Q: What does PBE give for Ga(Si) in SnSiO4 (space group C222_1) (1 in every 4 substituted)?
A: The lattice constant a is 7.501 Å, the lattice constant b is 7.548 Å, the lattice constant c is 7.621 Å, the mean distance from the doped site to its 4 nearest neighbours is 1.851 Å and the change in volume per atom is 2.986 %.

Task: estimate the PBEsol+D3(BJ) result for F(O) in beta-PbO2 (1 in every 16 substituted).
Answer: theoretical gap between filled and empty levels 0.000 eV

Q: What does PBE+D3(BJ) give for Sb(Nb) in NbWS2Se2 (space group P3m1) (1 in every 4 substituted)?
A: The lattice constant a is 3.322 Å, the lattice constant c is 12.42 Å, the mean distance from the doped site to its 6 nearest neighbours is 2.677 Å and the change in volume per atom is 2.797 %.

Q: What does PBEsol give for a (001) slab of δ-HfN (film thickness 11.3 Å) (remark: doubtful: it includes the strain energy of another functional's geometry)?
A: The surface energy is 1.77 J/m2.